First-principles data

A complex of substitutional F on the O site and substitutional C on the O site (FO–CO) in α-aluminum(III) oxide (space group R-3c) (charge +1, spin 1, about C1 symmetry, nucleus: O with 4 Al at 1.84 to 2.01 Å, 2.73 Å from the atom with the most spin) was studied in HSE (remark: the ground state is unsure), where its smallest-magnitude principal value of the ¹⁷O hyperfine tensor equals -9.29 MHz, its principal component of A(¹⁷O) with the second-largest magnitude equals -9.48 MHz, its oxygen-17 hyperfine interaction tensor eigenvalue farthest from zero equals -20.1 MHz and its core contribution to the ¹⁷O Fermi contact term equals 2.60 MHz.
A complex of the O self-interstitial and the O self-interstitial ($\mathrm{O_{i}}$–$\mathrm{O_{i}}$) in cubic yttrium sesquioxide (space group Ia-3) (charge -1, spin 1/2, about C1 symmetry, nucleus: O with 1 O at 1.46 Å and 3 Y at 2.29 to 2.40 Å, part of the defect, 4.46 Å from the atom with the most spin) was studied in HSE (remark: this charge is never the stable one), where its smallest-magnitude principal value of the ¹⁷O hyperfine tensor equals -0.66 MHz, its principal component of A(¹⁷O) with the second-largest magnitude equals -0.80 MHz, its oxygen-17 hyperfine interaction tensor eigenvalue farthest from zero equals -2.30 MHz and its core contribution to the ¹⁷O Fermi contact term equals 0.41 MHz.
Substitutional Ta on the Hf site (TaHf) in ordered Hf$_{0.5}$Zr$_{0.5}$O$_2$ (space group Pc) (polar orthorhombic phase, Hf and Zr in alternate (001) planes, charge 0, spin 1/2, about C1 symmetry, nucleus: O with 1 Hf at 2.12 Å, 2 Zr at 2.15 to 2.24 Å and 1 Ta at 2.23 Å, 2.23 Å from the atom with the most spin) was studied in HSE, where its smallest-magnitude principal value of the ¹⁷O hyperfine tensor equals 2.94 MHz, its principal component of A(¹⁷O) with the second-largest magnitude equals 4.06 MHz, its oxygen-17 hyperfine interaction tensor eigenvalue farthest from zero equals -6.28 MHz and its core contribution to the ¹⁷O Fermi contact term equals 1.47 MHz.
Within HSE, a complex of substitutional N on the O site and substitutional N on the O site (NO–NO) in hafnium(IV) oxide (space group Pca2$_1$) (charge +3, spin 1/2, on the O site with 3 Hf at a mean 2.10 Å and the O site with 4 Hf at a mean 2.18 Å, about C1 symmetry, nucleus: O with 3 Hf at 2.04 to 2.16 Å, 2.62 Å from the atom with the most spin) (remark: the electron may be partly the host's own) is found to have a smallest-magnitude principal value of the ¹⁷O hyperfine tensor of -5.58 MHz, a principal component of A(¹⁷O) with the second-largest magnitude of -5.73 MHz, an oxygen-17 hyperfine interaction tensor eigenvalue farthest from zero of -17.6 MHz and a core contribution to the ¹⁷O Fermi contact term of 3.06 MHz.
A complex of substitutional Zn on the Sn site and substitutional N on the O site (ZnSn–NO) in tetragonal rutile tin(IV) oxide (charge -2, spin 1/2, about C2v symmetry, nucleus: O with 2 Sn at 1.98 to 2.00 Å and 1 Zn at 2.14 Å, 2.95 Å from the atom with the most spin, mean of 4 alike) was studied in HSE, where its smallest-magnitude principal value of the ¹⁷O hyperfine tensor equals 0.39 MHz, its principal component of A(¹⁷O) with the second-largest magnitude equals 0.45 MHz, its oxygen-17 hyperfine interaction tensor eigenvalue farthest from zero equals -3.48 MHz and its core contribution to the ¹⁷O Fermi contact term equals 0.79 MHz.
A complex of an O vacancy and substitutional N on the O site (VO–NO) in magnesium monoxide (charge +2, spin 1/2, about C2 symmetry, nucleus: O with 6 Mg at 2.09 to 2.12 Å, 3.03 Å from the atom with the most spin, mean of 2 alike) was studied in HSE, where its smallest-magnitude principal value of the ¹⁷O hyperfine tensor equals 0.03 MHz, its principal component of A(¹⁷O) with the second-largest magnitude equals 0.04 MHz, its oxygen-17 hyperfine interaction tensor eigenvalue farthest from zero equals -8.18 MHz and its core contribution to the ¹⁷O Fermi contact term equals 2.04 MHz.